First-principles data

1. La2AgNi3As4 in P-4m2: PBEsol volume per atom 17.5 Å³ per atom
2. ordered Sn0.125Ge0.125Si0.75 in Pmm2, neutral missing tin atom (v_{Sn}), supercell of 32 atoms: LDA (remark: doubtful) total magnetic moment per cell 0.004 μ_B
3. Nb3W4Mo4 in C2/m, (110) surface, 8.9 Å thin film: PBEsol electronic DOS in a window of about ±0.2 eV centered on the Fermi energy 0.773 states/eV per atom
4. Zr3Fe in P4/mmm, (110) surface, 4.5 Å thin film: r²SCAN work function 3.84 eV
5. Mg2Cd3HgS6 in Cm, neutral missing sulfur atom (v_{S}) (next to 3 Cd and 1 Mg), supercell of 36 atoms: PBEsol computed largest spacing between adjacent energy levels near the Fermi level 1.581 eV, computed occupied-unoccupied gap 1.581 eV
6. TiTa5Al2C4 in P3m1, hafnium substituting for titanium (Hf_{Ti}), sublattice concentration 1/4: r²SCAN electronic DOS in a window of about ±0.4 eV centered on the Fermi energy 0.273 states/eV per atom
7. Sc3BC3 in P4/mmm: LDA electronic DOS in a window of about ±0.2 eV centered on the Fermi energy 0.304 states/eV per atom
8. CaAuIn2 in Cmcm, (001) surface, 11.3 Å thin film: HISS+SOC electronic DOS in a window of about ±0.2 eV centered on the Fermi energy 0.499 states/eV per atom
9. BaIrGe in P4/nmm, (100) surface, 10.5 Å film: LDA electronic DOS in a window of about ±0.2 eV centered on the Fermi energy 0.585 states/eV per atom
10. Pt2NiCuAl6 in Cm, Au substituting for Pt (next to 8 Al, 2 Cu and 1 Pt), 1 in 6: r²SCAN substitution energy E_sub 1.85 eV
11. Ba2Au3Si in Pmm2, neutral missing silicon atom (v_{Si}), 24-atom supercell, referenced to the pure elements: PBEsol E_f 0.83 eV
12. SnSi2Ge3 in Cc: r2SCAN+rVV10 computed largest spacing between adjacent energy levels near the Fermi level 0.587 eV, computed occupied-unoccupied gap 0.587 eV